Computed values

When the reaction Si-O + HBr → Si-Br + H-O of one molecule with one Si-O bond in amorphous SiO2 with one OH group to six Si (modelled as Si36O75H6) (at one 1.61 Å bond picked for a low product, with the attacked Si bonded to 4 O, and the leaving O to 2 Si at an angle of 141° to the bond) is calculated with transition-state theory on r2SCAN+rVV10 (remark: not checked against measurements; the glass is a bond-switching model; rough, as the saddle's unstable mode wasn't resolved; no tunnelling or back reaction), the pre-exponential factor including the ZPE term at 25 °C (log10 of the value in s⁻¹) is 11.6, the log10 of the reaction rate constant k in s⁻¹ at 400 °C, starting from the molecular precursor state beside the bond is 2.8, the common logarithm of the rate per bond in s⁻¹ at sorption equilibrium with 1 bar of gas at 400 °C is -3.3, the pre-exponential factor including the ZPE term at 400 °C (log10 of the value in s⁻¹) is 11.7, the log10 of the reaction rate constant k in s⁻¹ at 900 °C, starting from the molecular precursor state beside the bond is 6.6 and the common logarithm of the rate per bond in s⁻¹ at sorption equilibrium with 1 bar of gas at 900 °C is 0.4.
When the reaction Mg-O + NH3 → Mg-NH2 + H-O of one molecule with one Mg-O bond in amorphous MgSiO3 (at one 1.96 Å bond picked as typical, with the attacked Mg bonded to 4 O, and the leaving O to 1 Si and 3 Mg at angles of 90°, 95° and 156° to the bond) is calculated with transition-state theory on r2SCAN+rVV10 (remark: not checked against measurements; a learned potential made the glass; other bonds change too; the attacked bond doesn't fully break; no tunnelling or back reaction), the pre-exponential factor including the ZPE term at 25 °C (log10 of the value in s⁻¹) is 14.5, the pre-exponential factor including the ZPE term at 400 °C (log10 of the value in s⁻¹) is 14.1 and the pre-exponential factor including the ZPE term at 900 °C (log10 of the value in s⁻¹) is 14.0.
When the reaction Si-O + HCl → Si-Cl + H-O of one molecule with one Si-O bond in x = 1.5 composition of a-SiOₓ modeled by Si44O66 (attack on Si bonded to 4 O, cleaving one typical 1.63 Å bond to O that bridges 2 Si at 156°) is calculated with transition-state theory on r2SCAN+rVV10 (remark: not checked against measurements; the glass is a bond-switching model; no tunnelling or back reaction), the pre-exponential factor including the ZPE term at 25 °C (log10 of the value in s⁻¹) is 11.4, the log10 of the reaction rate constant k in s⁻¹ at 400 °C, starting from the molecular precursor state beside the bond is -0.2, the common logarithm of the rate per bond in s⁻¹ at sorption equilibrium with 1 bar of gas at 400 °C is -6.9, the pre-exponential factor including the ZPE term at 400 °C (log10 of the value in s⁻¹) is 11.8, the log10 of the reaction rate constant k in s⁻¹ at 900 °C, starting from the molecular precursor state beside the bond is 5.0 and the common logarithm of the rate per bond in s⁻¹ at sorption equilibrium with 1 bar of gas at 900 °C is -1.7.
We ran transition-state theory on r2SCAN+rVV10 on the reaction Si-O + CH3OH → Si-OCH3 + H-O of one molecule with one Si-O bond in hydrogen-free silicon oxycarbide glass with 9 atomic percent carbon (simulated as Si42C10O64) (attack at the Si of one SiO3C1 unit, 1.67 Å bond taken as typical, leaving O shared by 2 Si with a bridging angle of 131°) (remark: not checked against measurements; the glass is a bond-switching model; other bonds change too; includes the molecule's move from another atom, where it may react more easily; no tunnelling or back reaction) and found that its pre-exponential factor including the ZPE term at 25 °C (log10 of the value in s⁻¹) is 12.6, its log10 of the reaction rate constant k in s⁻¹ at 400 °C, starting from the molecular precursor state beside the bond is -6.4, its pre-exponential factor including the ZPE term at 400 °C (log10 of the value in s⁻¹) is 11.9, its log10 of the reaction rate constant k in s⁻¹ at 900 °C, starting from the molecular precursor state beside the bond is 1.1 and its pre-exponential factor including the ZPE term at 900 °C (log10 of the value in s⁻¹) is 11.6.
When the reaction Ca-O + H2 → Ca-H + H-O of one molecule with one Ca-O bond in amorphous phase of CaMgSi2O6 (at one 2.24 Å bond picked for a low transition state, with the attacked Ca bonded to 5 O, and the leaving O to 1 Si, 1 Mg and 1 Ca at angles of 99° and 107° to the bond) is calculated with transition-state theory on r2SCAN+rVV10 (remark: not checked against measurements; a learned potential made the glass; other bonds change too; the attacked bond doesn't fully break; no tunnelling or back reaction), the pre-exponential factor including the ZPE term at 25 °C (log10 of the value in s⁻¹) is 12.7, the pre-exponential factor including the ZPE term at 400 °C (log10 of the value in s⁻¹) is 12.5 and the pre-exponential factor including the ZPE term at 900 °C (log10 of the value in s⁻¹) is 12.3.
We ran transition-state theory on r2SCAN+rVV10 on the reaction Ge-S + HCl → Ge-Cl + H-S of one molecule with one Ge-S bond in amorphous phase of GeS2 (attack on the Ge of an GeS2 unit at one 2.34 Å bond chosen for a low saddle point, leaving S shared by 2 Ge with a bridging angle of 83°) (remark: not checked against measurements; a learned potential made the glass; no tunnelling or back reaction) and found that its pre-exponential factor including the ZPE term at 900 °C (log10 of the value in s⁻¹) is 12.8.
We ran transition-state theory on r2SCAN+rVV10 on the reaction Si-O + CH3OH → Si-OCH3 + H-O of one molecule with one Si-O bond in methylated silica glass (SiCOH) with three Si atoms per methyl group (simulation cell Si30C10O55H30) (attack on the Si of an SiO4 unit at one 1.62 Å bond chosen for a low saddle point, leaving O shared by 2 Si with a bridging angle of 122°) (remark: not checked against measurements; the glass is a bond-switching model; a higher saddle may lie on the way; no tunnelling or back reaction) and found that its pre-exponential factor including the ZPE term at 900 °C (log10 of the value in s⁻¹) is 11.4.